DFT results

| Compound | Symmetry | System | Functional | Remark | Result |
|---|---|---|---|---|---|
| CFC(O)O* → CC(O)O* + F* on Ru(0001) | - | - | RPBE//rev-vdW-DF2 | - | activation barrier from the adsorbed reactant 0.34 eV |
| Mo(110), with half a layer of O in threefold hollows (2×1) | - | O atom (in C2H5O; bonded to C, and to 3 Mo of the surface) of reacted Si(OEt)4 (split into C6H15O3Si (on Mo and O) and C2H5O (on Mo)), coverage 0.89 per nm² | r²SCAN+rVV10 | other products may be lower | bond length O-C 1.45 Å; shortest bond length O-Mo (to the surface) 2.11 Å; longest bond length O-Mo (to the surface) 2.22 Å; height above the adsorbate-free surface's top heavy atom 0.2 Å |
| H interstitial in amorphous In-Ga-Zn-O (In:Ga:Zn = 4:2:3) | - | - | HSE06 hybrid DFT | a learned potential made the glass; the activation energy is too high, to judge by measurements | standard deviation over samples of the long-range migration barrier from the deepest site (charge +1) 0.19 eV |
| isolated neutral Co–Xe atom pair | - | lowest electronic state found, positive when Xe carries the partial positive charge | scalar-relativistic r²SCAN | - | dipole moment (0.3 Å apart) -0.95 D; dipole moment (0.35 Å apart) 1.94 D; dipole moment (0.4 Å apart) -0.72 D; dipole moment (0.45 Å apart) -0.18 D; dipole moment (0.5 Å apart) -0.58 D; dipole moment (0.6 Å apart) -0.23 D |
| (101) surface of α-cristobalite SiO2 with an areal chlorine density of 4.9 nm⁻² | - | reaction Cl* + aniline → NHPh* + HCl, cell footprint 1.63 nm², gas pressure set to 10 Pa | transition-state theory on optB88-vdW//r²SCAN+rVV10 | r2SCAN+rVV10 missed its lab check on sticking probabilities | log10 of the net rate per site in s⁻¹, ignoring competing reactions (150 °C) -8.8; log10 of the net rate per site in s⁻¹, ignoring competing reactions (250 °C) -7.3; log10 of the net rate per site in s⁻¹, ignoring competing reactions (350 °C) -6.4; log10 of the net rate per site in s⁻¹, ignoring competing reactions (450 °C) -5.6 |
| gas-phase reaction Nb(NtBu)(OEt)3 → Nb(NtBu)(OEt)2 + OEt | - | - | CCSD(T)//PBE0-D3(BJ) | not checked against measurements | bond dissociation enthalpy at 298 K 448.5 kJ/mol |
| InGaZnO4 (amorphous, quench rate = 3 K/ps) | - | Zn atom (bonded to 4 O; 3.81 Å from the defect) at an O vacancy holding one H (charge +1; as H on metal; the missing O was bonded to 1 In and 2 Ga; nearest metals Ga at 1.5 Å, Ga at 2.0 Å, In at 2.5 Å, In at 3.2 Å and Ga at 3.6 Å) | r2SCAN meta-GGA | not checked against measurements; a learned potential made the glass; includes a lasting rearrangement of the glass; without the cell's charged background, about 0.2 eV higher per unit of positive charge; with the core hole its sign may differ | initial-state Zn 1s binding-energy shift (relative to its element's mean in the defect-free film) 0.08 eV; initial-state Zn 1s binding-energy shift (relative to the same atom without the defect) -0.27 eV |
| NH2/NH-terminated amorphous Si3N4 (4.3 NH2/nm², 4.3 NH/nm²) | - | reaction N-H* + HfCp(OMe)3 → N-Hf(C5H5)(OMe)2* + MeOH (HfCp(OMe)3 = (cyclopentadienyl)trimethoxohafnium) at a full inhibitor layer of acetic acid (bound by AcOH + NH2* → C2H3O2* + NH3; 4.3 per nm²), less one molecule per cell,, supercell area of 1.16 nm² | HSE06-D3(BJ)//r²SCAN+rVV10 | not checked against measurements; its edge-sharing tetrahedra may be unusually reactive; one patch of a glass that a learned potential made; the slab has a lower form | transition-state energy (relative to the separated reactants) 0.03 eV; activation barrier (from the adsorbed state) 1.04 eV; shift of the transition-state energy by the inhibitor (inhibited less uninhibited surface, each at its best site) 0.67 eV; reaction energy (from the separated reactants to the adsorbed products) -0.08 eV; reaction energy (from the separated reactants to the separated products) -0.17 eV |
| a-Al2O3 with a surface OH coverage of 7.2 per nm² | - | reaction [CHO2]* + MoO2Cl2 → Cl* + [CHO2]MoO2Cl* at a full inhibitor layer of HCOOH (bound by HCOOH + OH* → CHO2* + H2O; 4.5 per nm²), less one molecule per cell,, cell footprint 1.11 nm², gas pressure set to 10 Pa | transition-state theory on r²SCAN+rVV10 | not checked against measurements; one patch of a glass that a learned potential made; other bonds change too; the product can fall back, so it assumes a further step that takes 1 s; the slab has a lower form; with estimated vibrations | log10 of the net rate per site in s⁻¹, ignoring competing reactions (250 °C) -9.5; log10 of the net rate per site in s⁻¹, ignoring competing reactions (400 °C) -10.4; log10 of the net rate per site in s⁻¹, ignoring competing reactions (550 °C) -10.9 |
| ordered InAs0.25P0.75 | P-43m, #215 | Ge incorporated on the P sublattice (Ge_P), ordered alloy | HSE06 hybrid DFT | not converged with the cell's size; not checked against measurements | emission width at 300 K (electron capture at charge 0) 0.28 eV |
| CH3 adsorbate on Al3Ti(110), Al-terminated | - | - | detailed balance with unit sticking on RPBE//rev-vdW-DF2 | the same calculation in rev-vdW-DF2 missed its lab check on binding energies | log10 of the desorption rate constant in s⁻¹ (200 °C) -0.8; log10 of the desorption rate constant in s⁻¹ (300 °C) 2.0; log10 of the desorption rate constant in s⁻¹ (400 °C) 3.9 |
| gas-phase reaction CHCCHCHCCH → CHCCHCHCC + H | - | - | PBE0-D3(BJ) | not checked against measurements | reaction enthalpy at 298 K 519.2 kJ/mol; reaction entropy at 298 K and 1 bar 129 J/(mol K) |